According to DFT-HSE06, m-phase HfO$_{2}$ (P21/c) containing scandium at 6.25% and niobium at 6.25% of all cations (zero pressure, one Hf$_{28}$Sc$_{2}$Nb$_{2}$O$_{64}$ SQS) (remark: not checked against measurements) has a mean optical dielectric constant of 4.35.
At the HSE06 + transition-state theory with r²SCAN prefactors level, H interstitial in amorphous In-Ga-O (In:Ga = 3:1) (structure 6, 180 atoms per cell) (remark: a learned potential made the glass; the activation energy is too high, to judge by measurements) shows a log10 D (cm²/s) at 100 °C, q = +1 of -15.1, a log10 D (cm²/s) at 200 °C, q = +1 of -12.5, a log10 D (cm²/s) at 300 °C, q = +1 of -10.8 and a log10 D (cm²/s) at 400 °C, q = +1 of -9.6.
At the PW6B95-D3(BJ)//ωB97X-D3(BJ) level, a ligand-exchange intermediate for Zn(C$_{2}$H$_{5}$)$_{2}$(g) + Al(CH$_{3}$)$_{3}$(g) → Zn(C$_{2}$H$_{5}$)(CH$_{3}$)(g) + Al(C$_{2}$H$_{5}$)(CH$_{3}$)$_{2}$(g) (off-path singlet with both the original and the newly formed bonds) (remark: not checked against measurements) shows an enthalpy change from the free reactants at 298 K of -51.0 kJ mol⁻¹.
At the harmonic transition-state theory on rev-vdW-DF2 level, the dissociation of adsorbed CH$_{3}$N(C)CH$_{2}$CH$_{2}$NCH$_{3}$ into adsorbed CH$_{3}$N(C)CH$_{2}$CH$_{2}$NCH$_{2}$ and H on the Al/Ni-terminated NiAl(110) surface (remark: this method missed its lab check on barriers) shows a log10 of the rate constant of the forward reaction in s⁻¹ at 200 °C of 5.0, a log10 of the rate constant of the forward reaction in s⁻¹ at 300 °C of 6.3, a log10 of the rate constant of the forward reaction in s⁻¹ at 400 °C of 7.3 and a log10 of the reverse rate constant in s⁻¹ at 300 °C, per site at unit coverages of 6.1.
According to DD-RSH-CAM, the H interstitial in rutile magnesium difluoride (remark: this method missed its lab check) has a highest stable charge q of 1 e and a lowest stable defect charge state of -1 e.
At the DFT-r2SCAN level, the B interstitial in 4H-carborundum (4H polytype, charge +1, atom: B with 3 C at 1.74 Å and 6 Si at 2.21 to 2.27 Å, part of the defect) shows a ground-state Bader charge of B of 0.70 e.
According to rev-vdW-DF2 on r²SCAN+rVV10 geometries, the reaction Si-C + H2O → Si-OH + H-C of one molecule with one Si-C bond in amorphous SiCN:H with a hydrogen content of 39 at.% (simulation cell Si$_{36}$N$_{22}$C$_{28}$H$_{54}$) (r(Si–C) = 1.91 Å, one bond selected for low E$_{TS}$, attacked Si CN = 1 (N) + 3 (C), leaving C CN = 4 (Si), θ(Si–C–Si) = 99°/102°/108° to this bond) (remark: the same calculation in r2SCAN+rVV10 missed its lab check on reaction energies; the glass is a bond-switching model) has an energy of the product minus that of the free molecule plus the empty glass of -0.14 eV.
At the r²SCAN on HSE06 geometries level, Cu on Zr's site in monoclinic ZrO2 (P21/c) (charge +2, spin 3/2, about C1 symmetry, nucleus: Cu with 4 O at 1.80 to 1.84 Å, part of the defect, 1.84 Å from the atom with the most spin) (remark: transition-metal guests' couplings missed their lab check; a lower, rearranged state exists; the ground state is unsure) shows a ⁶³Cu isotropic hyperfine constant of -33.3 MHz and an axial hyperfine parameter b of copper-63 (A∥ = a$_{iso}$ + 2b) of 7.48 MHz.
At the r²SCAN with semicore states level, a Zn atom (bonded to 4 O at 1.96 to 2.04 Å) in amorphous In-Ga-Zn oxide (In:Ga:Zn = 1:1:2) (defect-free, quenched sample 1) (remark: such values missed their lab check; a learned potential made the glass) shows a ⁶⁷Zn C_Q of 10.0 MHz.
At the ωB97M-V/SMD//B3LYP-D4 level, the first intermediate in the aqueous cleavage of the Si-H bond of Si-H on the dimer of a nine-atom cage cut from Si(100) and capped with H (a cluster model of silicon) by OH⁻ (3 further explicit waters, etchant at 1 mol/L, associative path; at this point: adduct) shows a WBI of the Si–H bond to the leaving group of 0.88, an IAO partial charge of the central Si of 0.44 e, an IAO atomic charge on the departing H atom of -0.15 e and a Wiberg bond index (WBI) for the new Si-O bond of 0.40.
At the transition-state theory on optB88-vdW//r²SCAN+rVV10 (no better than guessing on published processes) level, the initial uptake of tetraisopropoxohafnium after the inhibitor (dimethylamino)trimethylsilane (100 Pa; a full layer wherever it stays) on clean W(110) vs. amorphous SiO$_{2}$ with 4.1 OH/nm² (precursor supplied at 10 Pa) (remark: r2SCAN+rVV10 missed its lab check on sticking probabilities; first steps on ideal surfaces, not a film's selectivity; one patch of a glass that a learned potential made; the slab has a lower form; this approach missed its lab check on selectivity; uptake on SiO2 may be too high; uptake on W(110) may be too high) shows a log10(R_W(110)/R_SiO$_{2}$) for uptake at 150 °C of -0.4 and a log10(R_W(110)/R_SiO$_{2}$) for uptake at 250 °C of -0.3.
According to r²SCAN+rVV10, a substrate-free HfO$_{2}$ film with a thickness of 5 cation layers, cut parallel to the (111) plane of the polar Pca21 crystal (polar direction c, strained -1.5% along both in-plane directions, compensating ions added per 44 Å² cell: 1 OH⁻ on the positive side, 1 H⁺ on the negative side) (remark: not checked against measurements) has a polar displacement at the film centre normalised to bulk, projected on the bulk polarisation direction of 101 %, a magnitude of the cation off-centring relative to the anions, parallel to the surface, at the centre of the film of 0.236 angstrom and a polar displacement of cations relative to anions at the film center, toward the positive surface of 0.187 angstrom.
According to r²SCAN+rVV10, a surface Cu atom (bonded to 9 Cu, and to C of the adsorbate; 0.1 Å above the adsorbate-free surface's top heavy atom; one of 3 alike) beside reacted Fe(CO)5 (split into C4FeO4 (on Cu) and CO (on Cu)) on bare Cu(111) surface (adsorbed at an areal density of 1.14/nm²) (remark: other products may be lower) has a shortest Cu–Cu bond of 2.50 angstrom, a longest Cu–Cu bond length of 2.56 angstrom and a bond length between surface Cu and adsorbate C of 2.02 angstrom.
According to r²SCAN + T-matrix and Boltzmann transport, O at a substitutional site in diamond cubic elemental silicon (neutral, O relaxed off-center, resembling a vacancy-interstitial pair) (remark: this method missed its lab check) has a concentration of defects at which the phonon thermal conductivity at 300 K falls by 10% of 2e+18 cm⁻³ and a concentration of defects at which the phonon thermal conductivity at 300 K falls by 50% of 3.3e+19 cm⁻³.
At the r²SCAN+rVV10//rev-vdW-DF2 level, ruthenium oxide (RuO$_{2}$) (P4$_{2}$/mnm, no. 136) (remark: not checked against measurements; open d shells are described poorly without a U) shows a Δ$_{f}$G at T = 200 °C, harmonic, referenced to Ru(s) + O$_{2}$(g) at p(O$_{2}$) = 1 bar of -0.925 eV/atom, a Δ$_{f}$G at T = 300 °C, harmonic, referenced to Ru(s) + O$_{2}$(g) at p(O$_{2}$) = 1 bar of -0.861 eV/atom and a Δ$_{f}$G at T = 400 °C, harmonic, referenced to Ru(s) + O$_{2}$(g) at p(O$_{2}$) = 1 bar of -0.799 eV/atom.
At the DFT-r2SCAN level, an O atom (bonded to 2 Ga and 1 Zn; 3.45 Å from the defect) at interstitial H (charge -1; as H on metal; nearest metals Zn at 1.6 Å, Ga at 1.9 Å, Zn at 2.7 Å, Zn at 3.0 Å and Zn at 3.6 Å) in InGaZnO$_{4}$ (amorphous) (remark: not checked against measurements; a learned potential made the glass; usually not the lowest form at this charge; without the cell's charged background, about 0.2 eV higher per unit of positive charge; with the core hole its sign may differ) shows an O 1s binding energy shift in the initial-state approximation, relative to the O mean in the pristine film of -0.17 eV and a ΔE$_{B}$(O 1s, initial state) with respect to the same site in the defect-free cell of -0.08 eV.
At the RPBE level, the Σ7 (111) twist grain boundary in fcc Ir (remark: not checked against measurements) shows a work of separation of 3.40 J m⁻².
According to DD-r²SCAN, the Ti interstitial in beta-trisilicon tetranitride (P6$_{3}$/m, no. 176) (net spin moment: 1 μB for charge -1, 0 μB for charge -2) (remark: one charge is never the lowest (negative U); a lower electronic state was found; such values missed their lab check) has a vertical luminescence energy for conduction-band electron capture, initial defect charge -1 of 0.42 eV, a vertical photoionization energy for electron emission from charge state -2 of 2.80 eV, a vertical transition energy for radiative hole capture, initial charge state -2 of 4.15 eV and a vertical absorption energy for exciting a valence band electron to the defect at charge -1 of 6.53 eV.
According to LAK on r²SCAN geometries, an O atom (bonded to 3 In and 1 Ga; 2.48 Å from the defect) at an O vacancy holding two H (charge +2; as one H on metal and a hydroxyl; the missing O was bonded to 4 In; nearest metals In at 2.1 Å, In at 2.2 Å, In at 2.3 Å, In at 2.7 Å and In at 3.6 Å) in amorphous 4:1:1 indium-gallium-zinc oxide (remark: such values missed their lab check; a learned potential made the glass; includes a lasting rearrangement of the glass) has a ¹⁷O quadrupolar coupling constant C_Q of -1.60 MHz.
According to DFT-r2SCAN, P substituting for Al at the metastable form of the coincidence interface of IrAl(110) with O-terminated α-quartz SiO2(0001) (substituting on the most open Al site, one solute atom per 1.27 nm², matched at 10:6 surface cells, rotated by 0°, SiO2 strained by 1.4% and -0.6%) (remark: not checked against measurements; an idealized interface, with no sites tried inside the SiO2; the partner has distorted; the clean interface may be only metastable; the host has moments that may be an artifact; the solute relaxes over 1 Å off that site) has a bulk-to-segregation-site energy difference for the solute, substitutional in bulk IrAl as reference (negative = exothermic segregation) of -2.43 eV.
According to scalar-relativistic r²SCAN, the Zn–Hf pair (neutral atoms, isolated) (lowest-energy state found, separate α and β spatial orbitals) has a spin-squared expectation value ⟨S²⟩ at 0.35 Å of 2.38, a spin-squared expectation value ⟨S²⟩ at 0.4 Å of 2.05, a spin-squared expectation value ⟨S²⟩ at 0.45 Å of 2.01, a spin-squared expectation value ⟨S²⟩ at 0.5 Å of 2.01, a spin-squared expectation value ⟨S²⟩ at 0.6 Å of 6.01 and a spin-squared expectation value ⟨S²⟩ at 0.7 Å of 6.02.
At the r²SCAN+rVV10 on rescaled rev-vdW-DF2 geometries level, C out-diffusion at the stepped Mo(321) surface (θ_C = 1.8 nm⁻², IS: lowest subsurface minimum at depth ≤ 2.15 Å, FS: lowest on-surface minimum) shows an overall barrier height excluding zero-point energy of 1.06 eV.
According to TASK on r²SCAN geometries, R3m-phase InGaZnO$_{4}$ doped on the O site at Se/(Se + O) = 6.25 at.% (3.1×10²¹ Se atoms/cm³) (crystal with Ga and Zn in separate layers, periodic array of neutral dopants, site beside 1 Ga and 3 Zn, at the undoped r2SCAN lattice, site symmetry 3m, no spin-orbit coupling) (remark: not checked against measurements; another form is close in energy, and other methods may prefer it; the valence band edge is ill-defined) has a calculated mean energy of the Se p level in the gap (above the valence band edge) of 0.15 eV, a calculated bottom of the Se p level in the gap (above the valence band edge) of -0.32 eV, a calculated top of the Se p level in the gap (above the valence band edge) of 0.65 eV, an electron occupancy of the Se p-derived defect level in the gap of 100 % and a share on Se of the Se p level in the gap of 31 %.
At the r²SCAN+rVV10 level, wz-AlN:Zn,Hf with 8.33% Zn and 8.33% Hf as percentages of all cation sites (film orientation (0001), +2% biaxial strain, single quasi-random Al$_{40}$Zn$_{4}$Hf$_{4}$N$_{48}$ supercell, mono-domain) (remark: not checked against measurements) shows a piezoelectric stress coefficient e$_{33}$ of 2.23 C/m2, a piezoelectric stress coefficient e$_{31}$ of -0.54 C/m2, a piezoelectric stress coefficient e$_{15}$ of -0.18 C/m2 and an e31,f piezoelectric coefficient of a substrate-clamped film of -1.48 C/m2.
At the RPBE level, Mg replacing Mo in alpha-moly disilicide (remark: not checked against measurements) shows a lowest eigenvalue of the elastic dipole tensor (positive for lattice expansion) of 7.0 eV, an intermediate principal elastic dipole component (sign convention: positive = expansive) of 8.2 eV and a highest principal component of the elastic dipole tensor, P$_{max}$ (positive for expansion of the host) of 8.2 eV.
According to optB88-vdW//rev-vdW-DF2, the reaction Al(CH3)3F* → Al(CH3)2F* + CH3* on Ru(0001) (remark: the same calculation in rev-vdW-DF2 missed its lab check; a bond is so stretched that an adsorbate may be little more than its pieces; a pose with a barely broken bond is lower; a reactant or product has no intact minimum) has an energy barrier for the surface reaction from the adsorbed initial state of 0.05 eV.
At the rev-vdW-DF2//r²SCAN+rVV10 level, the reaction O-H* + MoO2Cl2 → O-MoO2Cl* + HCl at a full inhibitor layer of benzotriazole (bound by benzotriazole + OH* → C6H4N3* + H2O; 2.1 per nm²), less one molecule per cell, on a-SiO$_{2}$ (4.1 OH/nm²) (supercell area of 1.45 nm²) (remark: not checked against measurements; one patch of a glass that a learned potential made; the reference layer relaxed to a lower form; the slab has a lower form) shows an E$_{TS}$ − E(separated reactants) of 0.32 eV, an activation energy from the adsorbed state of 0.92 eV, an energy of the adsorbed products relative to the separated reactants of 0.01 eV and an overall reaction energy, separated reactants to separated products of 0.31 eV.
At the HSE06 on r²SCAN geometries level, an O atom (bonded to 1 In and 3 Zn; 3.23 Å from the defect) at interstitial H (charge -1; as H on metal; nearest metals Zn at 1.7 Å, Zn at 1.7 Å, Zn at 2.9 Å, In at 2.9 Å and Zn at 3.1 Å) in amorphous In-Zn oxide (In:Zn = 1:3) (remark: such values missed their lab check; a learned potential made the glass; usually not the lowest form at this charge) shows a ¹⁷O quadrupolar coupling constant C_Q of 4.65 MHz.
According to rev-vdW-DF2, an ordered monolayer of the sulfonic acid C8H18O3S (R-SO3H → RSO3* + ½ H2, R = octyl) on bare W(110) (4.72 molecules per nm², 1 per cell) (remark: this kind of calculation missed its lab check) has a monolayer height, measured from the uncoated surface's highest atom to the molecules' highest atom with H omitted of 11.5 angstrom.
According to rev-vdW-DF2//PBE0-D3(BJ), the gas-phase reaction Al(CH3O)Cl2 → Al(HCHO)Cl2 + H (remark: not checked against measurements) has an enthalpy change for the reaction at 298 K of 393.8 kJ mol⁻¹.
At the BEEF-vdW on rescaled rev-vdW-DF2 geometries level, Ge in place of one Ru atom 4.2 Å below the Ru/Si-terminated CsCl-type RuSi(110) surface (remark: the same calculation in rev-vdW-DF2 missed its lab check on pure metals) shows an energy to replace one ruthenium atom with germanium using the elemental solids as reservoirs of 4.16 eV.
According to HSE06 on r²SCAN geometries, an O atom (bonded to 3 In and 1 Zn; 2.68 Å from the defect) at an O vacancy holding one H (charge +1; as H on metal; the missing O was bonded to 3 In and 1 Zn; nearest metals Zn at 1.6 Å, In at 2.1 Å, In at 2.6 Å, Zn at 3.0 Å and In at 3.0 Å) in amorphous 5:1:3 indium-gallium-zinc oxide (remark: such values missed their lab check; a learned potential made the glass) has a ¹⁷O quadrupolar coupling constant C_Q of 1.82 MHz.